DFT results

MgZn3Se4 [I-42m] was studied in PBEsol, where its calculated widest DOS gap near the Fermi level E_F equals 1.519 eV and its calculated energy gap between occupied and unoccupied states equals 1.519 eV. Within vdW-DF-cx, a nanosheet of Hf2TaS4Se2 [C2/m] (1L) is found to have a work function φ of 5.25 eV. The (001) surface plane of ullmannite (NiSbS) (thickness t = 5.9 Å) was studied in r²SCAN, where its avg. NN distance r_NN equals 2.340 Å, its height difference between the highest and lowest nuclei in the film equals 4.482 Å and its shortest interatomic distance equals 2.217 Å. Within HSE06, a Zr-for-Pt substitution (ZrPt) in Pt2Al3 [P-3m1] (substitution level 1/18) is found to have a density of states within about 0.4 eV of the Fermi energy of 0.203 states/eV per atom. The (001) surface of W4AlSe8 [F-43m] (5.1 Å film) was studied in r²SCAN+D3(BJ)+SOC, where its density of states within about 0.2 eV of the Fermi energy equals 0.401 states/eV per atom. Within HSE06, a nanosheet of CoCl3 [P-31m] (4L) is found to have an IP of 8.26 eV. A neutral Sb-on-Pt antisite defect (SbPt) (6-fold site) in CaPt7Sb2P2 [I4/mmm] (24-atom simulation cell) was studied in HSE03 (remark: doubtful: the average over energy may be far from the value at the Fermi level itself, and can even change the other way), where its density of states within about 0.4 eV of the Fermi energy equals 0.318 states/eV per atom. Within HSE06, the (100) surface of InAl4N5 [I-4] (14.2 Å film) is found to have an IP of 6.55 eV. Within r²SCAN, Te substituting for Sb in Ga4P3Sb [Amm2] (1 in 4) is found to have a calculated widest DOS gap near the Fermi level E_F of 0.648 eV and a calculated energy gap between occupied and unoccupied states of 0.000 eV. Within PBEsol, PuZnPd [Imma] is found to have an average distance from Pd to its 6 nearest neighbors of 2.694 Å. the (110) Rb2Cd2SSe2 surface [C2/m] (thickness t = 4.1 Å) was studied in r²SCAN, where its conduction band minimum below the vacuum level equals 1.95 eV. the (10-10) W5Mo3 surface [R32] (thickness t = 8.2 Å) was studied in PBEsol, where its density of states within about 0.2 eV of the Fermi energy equals 0.984 states/eV per atom. A Cd-for-Ca substitution (CdCa) (site 1 of 3) in Ca6Si2O [P2_1/c] (substitution level 1/24) was studied in HSE06, where its length of lattice vector a equals 6.773 Å, its unit-cell edge length b equals 6.954 Å, its c-axis length equals 11.79 Å, its average distance from the dopant site to its nearest neighbor equals 2.775 Å and its change in cell volume per atom equals 0.028 %. A Mn-for-Ag substitution (MnAg) (site 1 of 2) in Ag2GaSnSe4 [I-4] (substitution level 1/10) was studied in r²SCAN, where its density of states within about 0.4 eV of the Fermi energy equals 0.213 states/eV per atom, its spin polarization near the Fermi level equals 24.67 %, its total spin magnetic moment of the cell equals 3.022 Bohr magnetons and its highest spin moment of any atom equals 4.271 Bohr magnetons. Within PBEsol, the (100) CrRu2 surface [C2/m] (thickness t = 9.3 Å) is found to have an E_surf of 3.09 J m⁻². Within BEEF-vdW, CoRh3Ni4Cu6 [Pm] is found to have a density of states within about 0.4 eV of the Fermi energy of 0.983 states/eV per atom, a spin polarization near the Fermi level of -41.21 % and a highest spin moment of any atom of 1.604 Bohr magnetons.